1. OH-terminated α-cristobalite SiO2(101) bearing 4.9 single Si–OH groups per square nanometer, C atom (bonded to 3 H and O; one of 4 alike) of intact adsorbed Hf(OMe)4, coverage 0.61 × 10¹⁴ cm⁻²: r2SCAN ΔSCF on r2SCAN+rVV10 geometries (remark: its lab check passed, but had no case like this) binding energy Eb of the carbon 1s level with respect to the vacuum level of the surface without adsorbates (calibrated to one measured line) 291.40 eV
2. W (110), bare, reaction Zr(NMe2)4 → C8H23N4Zr* + H* (by C-H scission; Zr(NMe2)4 = tetrakis(dimethylamido)zirconium) at a full inhibitor layer of aniline (bound by aniline → C6H6N* + ½ H2; 2.0 per nm²), less one molecule per cell,, 1.48 nm² slab cell, gas phase at 10 Pa: transition-state theory on rev-vdW-DF2//r2SCAN+rVV10 (remark: not checked against measurements; from a constrained structure, not a true saddle; with estimated vibrations) log10(r_net / s⁻¹) per site at 150 °C, competing reactions neglected 4.2, log10(r_net / s⁻¹) per site at 250 °C, competing reactions neglected 4.1, log10(r_net / s⁻¹) per site at 350 °C, competing reactions neglected 4.1